Within MACE-MPA-0 (machine-learned potential), orthorhombic Zr2Co2Sn (space group No. 65) (remark: without LO-TO splitting) is found to have a top optical phonon of 228 cm⁻¹.

orthorhombic SnBi3 (space group No. 25) was studied in MACE-MPA-0 (machine-learned potential) (remark: doubtful: it relaxed to a cell whose proportions differ from the given one's by over 8%; without LO-TO splitting), where its top optical phonon equals 85 cm⁻¹.